First-principles data

According to rev-vdW-DF2, SiH3Cl adsorbed on Si-terminated C54-TiSi2(111) precovered with 8.8 Br per nm² (1.36 nm² cell) (remark: the surface itself rearranges; the layer rearranges into a lower form than its reference; the search may have missed a lower arrangement of the layer; may include a further rebuilding of the surface; the layer is metastable) has an adsorbate net charge from Bader charge analysis of -0.01 e, a work function change upon adsorption, ΔΦ of 0.15 eV and a highest harmonic vibrational frequency of the adsorbate of 2203 cm^-1.
At the r²SCAN+rVV10 level, a reconstructed hydroxylated tetragonal SrTiO3(001), SrO-terminated, with OH bridging two Sr and lattice OH, after adsorbing 0.8 HF per nm² (lateral cell area of 1.21 nm²) (remark: a rebuilt layer, which a real surface needn't reach; from a provisional projection) shows a mean F-Sr ICOHP for added F bonded to 2 Sr of -0.96 eV and a mean F-Sr bond order (ICOBI) for added F bonded to 2 Sr of 0.11.
At the r²SCAN with a full core hole level, an O atom (neighbours Zn at 1.84 Å (which has 4 O), Zn at 1.87 Å (5 O), Zn at 1.93 Å (5 O)) in non-crystalline In–Ga–Zn oxide with [In]:[Ga]:[Zn] = 1:3:6 (quenched, defect-free, sample ID 8, 1 eV broadening applied, energy calibrant: measured ZnO peak) (remark: not checked against measurements; a learned potential made the glass) shows an oxygen K-edge photoabsorption cross section at peak 1 of 3 of 1.03 Mb, a maximum cross-section σ_max of O K-edge absorption peak 2 of 3 of 0.53 Mb and an O K-edge XANES peak cross-section (peak 3 of 3) of 0.50 Mb.
According to r2SCAN, a platinum-on-zirconium substitution in monoclinic zirconium oxide (net magnetization 1 μB (q = +1), 0 μB (q = 0)) (remark: such energies were too low in their lab check) has a classical (Franck-Condon) emission energy for radiative electron capture at charge +1 of 3.03 eV.
At the rev-vdW-DF2 level, Al(N(CH3)2)2(MeCp) adsorbed on Al-terminated D023-ZrAl3(110) shows a shortest Al-Al bond length at the adsorbate/surface interface of 2.78 Å, a nearest-neighbour Al_ads–Zr_surf distance of 2.99 Å, a nearest-neighbour N_ads–Al_surf distance of 2.02 Å, a largest C-C bond length inside the adsorbate of 1.50 Å, an internal Al-C bond length of the adsorbate of 2.13 Å and a length of the longest Al-N bond within the adsorbed species of 2.01 Å.
According to transition-state theory on RPBE with rev-vdW-DF2's prefactor, a single P adatom on bare tetragonal W2N(001), of the β-Mo2N type (remark: the same calculation in r2SCAN+rVV10 missed its lab check on barriers; the surface is metastable, as it has a lower form) has an adatom hop rate per path along the second-easiest diffusion direction at 25 °C of 3.9e-26 s⁻¹, an adatom hop rate per path along the second-easiest diffusion direction at 100 °C of 1.8e-18 s⁻¹, an adatom hop rate per path along the second-easiest diffusion direction at 250 °C of 9.8e-10 s⁻¹ and an adatom hop rate per path along the second-easiest diffusion direction at 400 °C of 6.9e-05 s⁻¹.
At the RPBE//rev-vdW-DF2 level, H2O2* → OOH* + H* on acac-precovered Ir(111) (3.1 acac/nm²) (1.61 nm² cell, acac: acetylacetonate) (remark: the layer has a lower arrangement that the search missed; the search may have missed a lower arrangement of the layer; it binds differently on the clean surface; the clean surface's cell may differ in width) shows a transition-state destabilization relative to the clean surface, both energies referenced to the gas (positive = less stable) of 0.61 eV.
According to r²SCAN+rVV10, the band of the symmetric Si-N stretch of N bonded to Hf and two Si (one mode per cell) at the reacting site after the step N-HfCl(NH2)2* + NH3 → N-Hf(NH2)3* + HCl (earlier: HfCl4 binds at N-H and loses Cl as HCl, then NH3 replaces the grafted group's Cl with NH2, releasing HCl (twice)) on (0001) face of beta-Si3N4 carrying 6.0 NH2 sites and 6.0 NH sites per nm² (lateral cell size 1.5 nm²) (remark: not checked against measurements; the product may have lower forms; less sure, as it couples to atoms that were held) has an IR band intensity per simulation cell (electric field along the surface normal) of 95 km/mol.
At the HSE06 on r²SCAN geometries level, a Ga atom (bonded to 4 O; 2.69 Å from the defect) at interstitial H (charge -1; as H on metal; nearest metals Ga at 1.7 Å, Zn at 1.8 Å, Ga at 2.7 Å, Ga at 3.1 Å and In at 3.2 Å) in non-crystalline In–Ga–Zn oxide with [In]:[Ga]:[Zn] = 2:3:1 (remark: such values missed their lab check; a learned potential made the glass; usually not the lowest form at this charge) shows a C_Q(⁷¹Ga) of -15.5 MHz.
According to HSE06, a beryllium-on-hafnium substitution in HfZrO4 (HZO) (space group P2_1) (alloy with ordered site occupancies) (remark: this charge state isn't settled) has a r_min(Be–O), charge state q = 0 of 1.63 Å, a Be off-site displacement, q = 0 of 0.82 Å, a r_min(Be–O), charge state q = -2 of 1.55 Å and a Be off-site displacement, q = -2 of 1.05 Å.
According to DLPNO-CCSD(T)/CBS//B3LYP-D4 plus ωB97M-V/SMD solvation, acid-promoted Si-C bond cleavage of SiF3-CH2OH by H3O⁺ in aqueous solution, a cluster model for as-deposited and plasma-treated low-k dielectrics (3 added explicit waters, c(etchant) = 1 mol/L, along the associative path) (remark: this method missed its lab check; probably too high, as the hydronium must stay beside the bond) has a free energy of the pre-reaction complex with respect to the isolated reactants at 25 °C of 36.1 kJ mol⁻¹, a first transition-state Gibbs energy referenced to infinitely separated reactants (silicon–oxygen bond formation and 2 hydrogen transfers, 25 °C) of 74.5 kJ mol⁻¹, a Gibbs free energy of the intermediate (adduct) relative to the separated reactants at 25 °C of 54.4 kJ mol⁻¹, a Gibbs energy of the second transition state relative to the separated reactants, Si–O forms, Si–C breaks and H transfer, 25 °C of 183.3 kJ mol⁻¹ and a Gibbs energy ΔG of the post-reactive complex relative to the reactants at infinite separation (25 °C) of -70.9 kJ mol⁻¹.
According to r²SCAN+rVV10//rev-vdW-DF2, WCl5* + H* → WCl4* + HCl* on Si-terminated tetragonal WSi2(112) at a precoverage of 7.2 H/nm² (simulation cell of 1.24 nm² in the surface plane) (remark: the same calculation in rev-vdW-DF2 missed its lab check on clean surfaces' barriers; the layer rearranges into a higher form than its reference, and a lower one may exist; the barrier may be too low, as DFT didn't follow the whole path; DFT didn't follow the whole path) has an Ea relative to separately adsorbed reactants of 1.64 eV.